Calculated properties

## HfO2 in Pca21, no. 29, lanthanum incorporated on the hafnium sublattice adjacent to lanthanum incorporated on the hafnium sublattice, charge -1, spin 1/2, about C1 symmetry, nucleus: Hf with 7 O at 1.99 to 2.23 Å, 2.2 Å from the atom with the most spin
DD-PBE0 on HSE06 geometries results
remark: this charge is never the stable one; the defect's images may have set the spin's place; the electron may be partly the host's own
net unpaired spin inside the atomic Voronoi polyhedron: -0.017 electrons

## GaAs, arsenic-on-gallium antisite adjacent to a vacancy on the gallium sublattice, charge -2, spin 1/2, about Cs symmetry, nucleus: As with 3 Ga at 2.43 to 2.44 Å, 7.84 Å from the atom with the most spin
HSE06 results
net unpaired spin inside the atomic Voronoi polyhedron: 0.016 electrons
PAW-sphere s spin population of the atom: 0.004 electrons
l = 1 component of the spin population in the atom's PAW sphere: 0.006 electrons

## beta-Si3N4, niobium incorporated on the silicon sublattice, charge 0, spin 1/2, about Cs symmetry, nucleus: Si with 4 N at 1.69 to 1.77 Å, 2.97 Å from the atom with the most spin
DD-PBE0 on HSE06 geometries results
net unpaired spin inside the atomic Voronoi polyhedron: 0.010 electrons

## diamond cubic Si in Fd-3m, S on Si's site next to S on Si's site, charge +1, spin 1/2, about D3d symmetry, nucleus: Si with 4 Si at 2.35 to 2.36 Å, 3.86 Å from the atom with the most spin, mean of 6 alike
HSE06 results
remark: probably depends on the cell's size; sensitive to the k-mesh
net unpaired spin inside the atomic Voronoi polyhedron: 0.006 electrons
PAW-sphere s spin population of the atom: 0.001 electrons

## 4H-SiC, sulfur incorporated on the carbon sublattice adjacent to an interstitial fluorine atom, 4H polytype, charge 0, spin 1/2, on the hexagonal site of C, about Cs symmetry, nucleus: F with 3 Si at 1.88 to 1.95 Å, part of the defect, 4.38 Å from the atom with the most spin
r2SCAN on HSE06 geometries results
remark: probably depends on the cell's size
net unpaired spin inside the atomic Voronoi polyhedron: 0.004 electrons

## monoclinic ZrO2 in P21/c, no. 14, titanium incorporated on the zirconium sublattice adjacent to a vacancy on the oxygen sublattice, charge 0, spin 1, on the O site with 3 Zr at a mean 2.09 Å, about C1 symmetry, nucleus: Zr with 6 O at 2.04 to 2.16 Å, 4.14 Å from the atom with the most spin
r2SCAN on HSE06 geometries results
net unpaired spin inside the atomic Voronoi polyhedron: 0.145 electrons

## diamond-cubic Ge in Fd-3m, Hg on Ge's site, at the measured lattice, charge -1, spin 1/2, about Cs symmetry, nucleus: Ge with 4 Ge at 2.44 to 2.45 Å, 3.94 Å from the atom with the most spin
r2SCAN on HSE06 geometries results
remark: probably depends on the cell's size; sensitive to the k-mesh
net unpaired spin inside the atomic Voronoi polyhedron: 0.023 electrons

## bixbyite In2O3 in Ia-3, no. 206, tungsten incorporated on the indium sublattice adjacent to a vacancy on the indium sublattice, charge +1, spin 1/2, on the In site with 6 O at a mean 2.18 Å and the In site with 6 O at a mean 2.19 Å, about C1 symmetry, nucleus: In with 6 O at 2.10 to 2.27 Å, 2.22 Å from the atom with the most spin
r2SCAN on HSE06 geometries results
remark: this charge is never the stable one
net unpaired spin inside the atomic Voronoi polyhedron: -0.007 electrons

## HfZrO4 in Pc, no. 7, cobalt incorporated on the hafnium sublattice, polar orthorhombic phase, Hf and Zr in alternate (001) planes, charge -2, spin 3/2, about C1 symmetry, nucleus: Co with 6 O at 2.08 to 2.28 Å, part of the defect and with the most spin
PBEsol on HSE06 geometries results
net unpaired spin inside the atomic Voronoi polyhedron: 2.605 electrons

## bixbyite Y2O3, chlorine incorporated on the oxygen sublattice, charge 0, spin 1/2, about C1 symmetry, nucleus: Y with 5 O at 2.18 to 2.44 Å and 1 Cl at 2.64 Å, with the most spin
PBEsol on HSE06 geometries results
net unpaired spin inside the atomic Voronoi polyhedron: 0.245 electrons